a (110)-oriented IrNi₂Cu surface [Pmmm] (4.2 Å film) was studied in GGA-PBE, where its mean distance to the nearest neighbour equals 2.527 Å, its distance between the film's outermost nuclei equals 2.249 Å and its shortest distance between two atoms equals 2.513 Å.

Within PET-OMat-S (machine-learned potential), AlB₃N₂P₂ [Imm2] is found to have a shear modulus (Hill average) of 27.51 GPa, a Young's modulus (Hill average) of 66.21 GPa, a Poisson's ratio (Hill average) of 0.203, a longitudinal speed of sound in a polycrystal of 5.923 km/s, a transverse speed of sound in a polycrystal of 3.615 km/s and an elastic Debye temperature of 484.9 K.